Calculated properties

With r2SCAN+rVV10, we obtain for tetragonal (P42/nmc) Hf0.5Zr0.5O2 with Y on 6.25% of the cation sites and compensating vacancies on 1.56% of the O sites (clamped to the polar phase's (111) plane at -1% biaxial strain, in its own lowest orientation, one quasi-random Hf15Zr15Y2O63 cell) a cell volume divided by the number of cation sites of 33.42 Å^3 and a mean biaxial stress (tension positive) of -1.3 GPa.

Calculations on Ca-substituted Pbca ZrO$_2$ (antipolar orthorhombic), Ca/(all cations) = 3.12%, compensating O vacancy site fraction = 1.56% (in-plane cell vectors of the polar phase's (001) plane scaled by -1% biaxial strain, own orientation of lowest energy, one special quasi-random Zr$_{31}$CaO$_{63}$ cell) with r2SCAN+rVV10 yield a cell volume divided by the number of cation sites of 33.56 Å^3 and a mean biaxial stress (tension positive) of -3.1 GPa.

Calculations on Ti-alloyed polar Pca2₁ Hf$_{0.5}$Zr$_{0.5}$O$_2$ with Ti on 6.25% of cation sites (film orientation (001), biaxial strain +1%, one Hf$_{15}$Zr$_{15}$Ti$_2$O$_{64}$ SQS, switching path: uniform, polar ↔ spacer layer swap) with r2SCAN+rVV10 yield a cell volume per cation at the saddle point of 34.02 Å^3 and a computed VBM–CBM gap (at the transition state) of 3.09 eV.

With r2SCAN+rVV10, we obtain for antipolar orthorhombic (Pbca) HfO2 with Si on 6.25% of the cation sites (clamped to the polar phase's (001) plane at -1% biaxial strain, in its own lowest orientation, one quasi-random Hf30Si2O64 cell) a cell volume divided by the number of cation sites of 32.48 Å^3 and a mean biaxial stress (tension positive) of 0.3 GPa.

With r2SCAN+rVV10, we obtain for polar orthorhombic (Pca21) ZrO2 with Y on 3.12% of the cation sites, Sc on 3.12% of the cation sites and compensating vacancies on 1.56% of the O sites (stress-free, one quasi-random Zr30YScO63 cell, uniform polarization reversal through the tetragonal structure) a cell volume per cation at the saddle point of 34.05 Å^3 and a computed VBM–CBM gap (at the transition state) of 4.12 eV.

With r2SCAN+rVV10, we obtain for polar orthorhombic (Pca21) ZrO$_2$ with Y on 9.38% of the cation sites and V on 9.38% of the cation sites (0 GPa, Zr$_{26}$Y$_3$V$_3$O$_{64}$ quasirandom supercell, single configuration) (remark: the polar phase is strongly distorted) a cell volume divided by the number of cation sites of 34.39 Å^3 and a d$_{polar}$, anion average, referenced to fluorite sites of 0.193 Å.

With r2SCAN+rVV10, we obtain for t-phase ZrO$_2$ (P42/nmc) doped with 12.5% Nb (cation-site basis) and 6.25% N (anion-site basis) (0 GPa, Zr$_{28}$Nb$_4$O$_{60}$N$_4$ quasirandom supercell, single configuration) a cell volume divided by the number of cation sites of 33.64 Å^3.

Calculations on Y-substituted Pbca ZrO$_2$ (antipolar orthorhombic), Y/(all cations) = 6.25%, compensating O vacancy site fraction = 1.56% (in-plane cell vectors of the polar phase's (001) plane scaled by +3% biaxial strain, own orientation of lowest energy, one special quasi-random Zr$_{30}$Y$_2$O$_{63}$ cell) with r2SCAN+rVV10 yield a cell volume divided by the number of cation sites of 35.03 Å^3 and a mean biaxial stress (tension positive) of 9.8 GPa.

Calculations on polar orthorhombic (Pca21) Hf0.5Zr0.5O2 ((101) film at +1% biaxial strain, one quasi-random Hf16Zr16O64 cell) with r2SCAN+rVV10 yield a cell volume divided by the number of cation sites of 33.87 Å^3, a d$_{polar}$, anion average, referenced to fluorite sites of 0.279 Å and a mean biaxial stress (tension positive) of 3.7 GPa.

Calculations on tetragonal (P42/nmc) ZrO2 with In on 6.25% of the cation sites and compensating vacancies on 1.56% of the O sites (stress-free, one quasi-random Zr30In2O63 cell) with r2SCAN+rVV10 yield a cell volume divided by the number of cation sites of 33.61 Å^3.

With r2SCAN+rVV10, we obtain for wurtzite-structure ZnO with 25% of its cation sites occupied by Ca ((0001) film, in-plane biaxial strain 0%, a single quasi-random Zn$_{36}$Ca$_{12}$O$_{48}$ configuration) a cell volume divided by the number of cation sites of 25.59 Å^3, a lattice parameter ratio c/a of 1.543, a ū (cell-averaged internal parameter) of 0.3941 and a mean biaxial stress (tension positive) of 0.0 GPa.

With r2SCAN+rVV10, we obtain for Si-alloyed polar Pca2₁ Hf$_{0.5}$Zr$_{0.5}$O$_2$ with Si on 6.25% of cation sites (0% biaxially strained (111) film, disorder represented by a single Hf$_{15}$Zr$_{15}$Si$_2$O$_{64}$ SQS, concerted polarization flip along the tetragonal pathway) (remark: the tetragonal structure is distorted) a cell volume per cation at the saddle point of 33.54 Å^3 and a computed VBM–CBM gap (at the transition state) of 4.57 eV.

Calculations on Al$_{0.75}$Sc$_{0.25}$N:B (8.33 cat%), layered hexagonal structure with the layers fixed flat (on a wurtzite-phase (0001) template at -1% epitaxial strain, single quasirandom Al$_{32}$Sc$_{12}$B$_4$N$_{48}$ supercell) with r2SCAN+rVV10 yield a cell volume divided by the number of cation sites of 20.14 Å^3, a lattice parameter ratio c/a of 1.455 and a mean biaxial stress (tension positive) of -20.6 GPa.

Calculations on polar orthorhombic (Pca21) HfO2 with Lu on 6.25% of the cation sites and Nb on 6.25% of the cation sites (stress-free, one quasi-random Hf28Lu2Nb2O64 cell, uniform polarization reversal through the tetragonal structure) with r2SCAN+rVV10 yield a cell volume per cation at the saddle point of 33.39 Å^3 and a computed VBM–CBM gap (at the transition state) of 3.67 eV.

With r2SCAN+rVV10, we obtain for O-deficient orthorhombic Pca2_1 Hf$_{0.25}$Zr$_{0.75}$O$_2$ with uncompensated vacancies on 6.25% of the O sites (0 GPa, Zr$_{24}$Hf$_8$O$_{60}$ quasirandom supercell, single configuration) a cell volume divided by the number of cation sites of 33.47 Å^3 and a d$_{polar}$, anion average, referenced to fluorite sites of 0.307 Å.

Calculations on wurtzite GaN co-doped with Mg (16.7% of cation sites) and Zr (16.7% of cation sites) (zero stress, single Ga$_{32}$Mg$_8$Zr$_8$N$_{48}$ SQS, homogeneous polarization switching via the nonpolar h-BN-like phase) with r2SCAN+rVV10 yield a cell volume per cation at the saddle point of 23.44 Å^3, an axial ratio c/a at the transition state of 1.340 and a computed VBM–CBM gap (at the transition state) of 1.68 eV.

Calculations on Dy-substituted Pbca Hf$_{0.5}$Zr$_{0.5}$O$_2$ (antipolar orthorhombic), Dy/(all cations) = 18.8%, compensating O vacancy site fraction = 4.69% (0 GPa, Hf$_{13}$Zr$_{13}$Dy$_6$O$_{61}$ quasirandom supercell, single configuration) with r2SCAN+rVV10 (remark: the antipolar phase is strongly distorted; a more distorted form of the stress-free antipolar phase is lower) yield a cell volume divided by the number of cation sites of 34.31 Å^3.

Calculations on tetragonal HfO$_2$ (P42/nmc) whose cation sites are 6.25% La and 6.25% Al and whose O sites are 3.12% vacant for charge compensation (0 GPa, Hf$_{28}$La$_2$Al$_2$O$_{62}$ quasirandom supercell, single configuration) with r2SCAN+rVV10 (remark: the tetragonal cell is distorted, and is tetragonal only on average) yield a cell volume divided by the number of cation sites of 33.24 Å^3.

With r2SCAN+rVV10, we obtain for polar Pca2₁ ZrO$_2$ containing Nd on 12.5% of cation sites together with compensating O-site vacancies on 3.12% of O sites (0 GPa, Zr$_{28}$Nd$_4$O$_{62}$ quasirandom supercell, single configuration) (remark: the polar phase is strongly distorted) a cell volume divided by the number of cation sites of 34.91 Å^3 and a d$_{polar}$, anion average, referenced to fluorite sites of 0.174 Å.

With r2SCAN+rVV10, we obtain for Ti-alloyed polar Pca2₁ ZrO$_2$ with Ti on 6.25% of cation sites ((111) film, in-plane biaxial strain -3%, a single quasi-random Zr$_{30}$Ti$_2$O$_{64}$ configuration) a cell volume divided by the number of cation sites of 32.39 Å^3, a d$_{polar}$, anion average, referenced to fluorite sites of 0.314 Å and a mean biaxial stress (tension positive) of -12.9 GPa.

Calculations on Al-doped tetragonal (P42/nmc) HfO$_2$ with Al on 6.25% of cation sites and compensating vacancies on 1.56% of O sites (in-plane cell vectors of the polar phase's (111) plane scaled by -2% biaxial strain, own orientation of lowest energy, one special quasi-random Hf$_{30}$Al$_2$O$_{63}$ cell) with r2SCAN+rVV10 (remark: the tetragonal cell is distorted, and is tetragonal only on average) yield a cell volume divided by the number of cation sites of 32.69 Å^3 and a mean biaxial stress (tension positive) of -3.8 GPa.

With r2SCAN+rVV10, we obtain for layered hexagonal (held flat) GaN with Ca on 25% of the cation sites and Hf on 25% of the cation sites (stress-free, one quasi-random Ga24Ca12Hf12N48 cell) a cell volume divided by the number of cation sites of 26.21 Å^3 and a lattice parameter ratio c/a of 1.297.

With r2SCAN+rVV10, we obtain for wurtzite-structure GaN with 4.17% of its cation sites occupied by Sc (zero stress, single Ga$_{46}$Sc$_2$N$_{48}$ SQS, homogeneous polarization switching via the nonpolar h-BN-like phase) a cell volume per cation at the saddle point of 22.33 Å^3, an axial ratio c/a at the transition state of 1.410 and a computed VBM–CBM gap (at the transition state) of 1.94 eV.

Calculations on wurtzite-structure AlN with 8.33% of its cation sites occupied by Y ((0001) film, in-plane biaxial strain 0%, a single quasi-random Al$_{44}$Y$_4$N$_{48}$ configuration) with r2SCAN+rVV10 yield a cell volume divided by the number of cation sites of 21.79 Å^3, a lattice parameter ratio c/a of 1.586, a ū (cell-averaged internal parameter) of 0.3845 and a mean biaxial stress (tension positive) of 0.0 GPa.

Calculations on layered hexagonal (held flat) ZnO with Mg on 16.7% of the cation sites (clamped to the wurtzite phase's (0001) plane at +1% biaxial strain, one quasi-random Zn40Mg8O48 cell) with r2SCAN+rVV10 yield a cell volume divided by the number of cation sites of 21.63 Å^3, a lattice parameter ratio c/a of 1.437 and a mean biaxial stress (tension positive) of -16.5 GPa.

Calculations on Ge-alloyed polar Pca2₁ ZrO$_2$ with Ge on 6.25% of cation sites (-2% biaxially strained (001) film, disorder represented by a single Zr$_{30}$Ge$_2$O$_{64}$ SQS, concerted polarization flip along the tetragonal pathway) with r2SCAN+rVV10 yield a cell volume per cation at the saddle point of 32.96 Å^3 and a computed VBM–CBM gap (at the transition state) of 4.43 eV.

With r2SCAN+rVV10, we obtain for B4 ZnO with 4.17 uncompensated O vacancies per 100 O sites (stress: 0, cell: Zn$_{48}$O$_{46}$, polarization switching: homogeneous, path: via layered hexagonal) a cell volume per cation at the saddle point of 22.13 Å^3, an axial ratio c/a at the transition state of 1.319 and a computed VBM–CBM gap (at the transition state) of 1.58 eV.

With r2SCAN+rVV10, we obtain for wurtzite-structure Al$_{0.83}$Sc$_{0.17}$N with 16.7% of its cation sites occupied by In (stress-free, single Al$_{32}$Sc$_8$In$_8$N$_{48}$ special quasirandom structure, lowest-barrier path found without constraints for polarization reversal in 48 formula units) a cell volume per cation at the saddle point of 23.76 Å^3, an axial ratio c/a at the transition state of 1.576 and a computed VBM–CBM gap (at the transition state) of 2.79 eV.

With r2SCAN+rVV10, we obtain for wurtzite-type AlN doped with beryllium on 2.08% of the cation sites and oxygen on 2.08% of the anion sites (stress-free, single Al$_{47}$BeN$_{47}$O special quasirandom structure, lowest-barrier path found without constraints for polarization reversal in 48 formula units) a cell volume per cation at the saddle point of 21.06 Å^3, an axial ratio c/a at the transition state of 1.616 and a computed VBM–CBM gap (at the transition state) of 4.37 eV.

With r2SCAN+rVV10, we obtain for wurtzite-structure AlN with 8.33% of its cation sites occupied by Lu ((0001) film, in-plane biaxial strain 0%, a single quasi-random Al$_{44}$Lu$_4$N$_{48}$ configuration) a cell volume divided by the number of cation sites of 21.61 Å^3, a lattice parameter ratio c/a of 1.587, a ū (cell-averaged internal parameter) of 0.3842 and a mean biaxial stress (tension positive) of 0.0 GPa.

With r2SCAN+rVV10, we obtain for antipolar orthorhombic (Pbca) HfO2 with Al on 12.5% of the cation sites and compensating vacancies on 3.12% of the O sites, with the dopants clustered on neighbouring sites (no applied stress or strain, modeled with a Hf$_{28}$Al$_4$O$_{62}$ cell) a cell volume divided by the number of cation sites of 31.97 Å^3.

Calculations on o-ZrO$_2$ (Pca21) with 6.25 cation % Sr filled layer by layer into adjacent cation planes stacked along [001] and compensating vacancies at 3.12% of the O positions (zero stress, Zr$_{30}$Sr$_2$O$_{62}$ supercell, homogeneous switching with the polar and spacer layers exchanging roles) with r2SCAN+rVV10 yield a cell volume per cation at the saddle point of 34.60 Å^3 and a computed VBM–CBM gap (at the transition state) of 3.64 eV.